Simulation summary

DFT (r2SCAN) run on Hg2Li10O7 [No. 42] finished: mass density = 4.99 g/cc, signed distance to the hull of all other phases (positive above) = 59 meV/atom, cohesive energy = 3.58 eV/atom
DFT (r2SCAN) run on BaMg2P2 [No. 139] finished: mean atomic volume = 24.1 A^3/atom